Calculated properties

When a C atom (in C4F6; bonded to 2 F and 2 C; one of 2 alike) of reacted hexafluorobutadiene (rearranged) on clean (101)-oriented anatase-type TiO2 surface (0.86 nm⁻² coverage) is calculated with r2SCAN+rVV10 (remark: other products may be lower), the distance from C to its nearest bonded F neighbour is 1.34 Å, the longest C-F bond distance is 1.35 Å, the length of the shortest carbon–carbon bond is 1.50 Å, the d_max(C–C) is 1.57 Å and the z − z(top heavy atom of the adsorbate-free surface) is 3.2 Å.